First-principles data

rhombohedral Ra₅Pb₂Te₄ (space group R3̄m) by HSE06 with spin-orbit coupling → calculated E_gap 0.48 eV
trigonal WZn₃As₄ (space group P3m1) by r2SCAN+rVV10 → formation energy per atom 0.10 eV per atom
Cu2MnGeO4 (space group Pmn21) by r2SCAN+U → maximum local magnetic moment 4.06 Bohr magnetons, saturation magnetization 0.00 T, energy of the lowest non-ferromagnetic order relative to the ferromagnetic state -1 meV per magnetic atom
Cs2SrFe12O20 (space group Fm-3) by r2SCAN+U → energy lowering from the trial's own spin structure to the most stable one found, whether collinear or non-collinear 11.6 meV per magnetic atom, energy lowering due to spin noncollinearity with the structure frozen 15.4 meV per magnetic atom, angle between the closest noncollinear magnetic moments 130 degrees, energy lowering from the most stable collinear to a non-collinear spin structure 11.6 meV per magnetic atom, energy gain of noncoplanar order over the lowest coplanar or collinear state 4.1 meV per magnetic atom, energy of the FM state above the lowest magnetic order (collinear or noncollinear) 306 meV per magnetic atom
orthorhombic boron subarsenide (space group Cmcm) by DFT-HSE06 → calculated E_gap 3.76 eV; vs measured: B6As (R-3m): band gap = 3.2 eV
monoclinic GaGe₃N₅ (space group Pm) by DFT-r2SCAN → formation energy per atom -0.23 eV per atom
orthorhombic Lu₂Zr₂O₇ (031) (space group Amm2) by DFT-r2SCAN → surface formation energy 0.92 J/m2
tetragonal KNaTc₂O₆ (102) (space group P4/mmm) by DFT-r2SCAN → surface formation energy 1.06 J/m2